formula  symmetry  case  functional  remark  result  experimental value
Cd  Fm-3m  -  r2SCAN  -  mean density of states in a window of roughly ±0.2 eV centred on EF 0.349 states/eV per atom  -
ScBN2  P-3m1  on the lattice of AlBN2  rev-vdW-DF2  doubtful  mean density of states in a window of roughly ±0.2 eV centred on EF 0.514 states/eV per atom  -
PtNiSi3  P3m1  -  LDA  -  mean density of states in a window of roughly ±0.2 eV centred on EF 0.445 states/eV per atom  -
FePt  Pm-3m  -  PBEsol  -  mean density of states in a window of roughly ±0.2 eV centred on EF 1.395 states/eV per atom; mean carrier speed at the Fermi energy 3.145 10⁵ m/s; spin polarization ratio near the Fermi energy -80.60 %; largest local magnetic moment (spin contribution) 2.979 Bohr magnetons  FePt (CuAuI type, P4/mmm): ordered moment 2.8 μB (for Fe, 300 K, ordered, moment parallel to c, neutron diffraction)